{"compound": "reaction Zr(cyclo[CCHCHCHCH])* → Zr* + cyclo[CCHCHCHCH]* on Si-terminated ZrSi2(021) (axes c < a < b)", "method": "rev-vdW-DF2", "remark": "this method missed its lab check", "intrinsic activation energy of the surface step, from the adsorbed reactant [eV]": 2.36}
{"compound": "the reaction SiCl3* → SiCl2* + Cl* on Ir(111)", "method": "rev-vdW-DF2", "remark": "this method missed its lab check", "intrinsic activation energy of the surface step, from the adsorbed reactant [eV]": 0.35}
{"compound": "dissociation of adsorbed PH into adsorbed H and adsorbed P on Si-terminated RhSi(011) with the MnP structure (b < a < c setting)", "method": "r2SCAN+rVV10//rev-vdW-DF2", "remark": "the same calculation in rev-vdW-DF2 missed its lab check", "intrinsic activation energy of the surface step, from the adsorbed reactant [eV]": 0.44}
{"compound": "cleavage reaction N2H4(a) → 2 NH2(a) on the CH2CHCH2-covered Rh(111) facet (3.0 CH2CHCH2 per square nanometre)", "system": "simulation cell of 1.01 nm² in the surface plane", "method": "rev-vdW-DF2", "remark": "this method missed its lab check on clean surfaces' barriers", "intrinsic activation energy of the surface step, from the adsorbed reactant [eV]": 0.33, "reverse activation energy relative to the separately adsorbed products [eV]": 1.75, "ΔETS relative to the clean surface (gas-phase reference for both) [eV]": 0.48}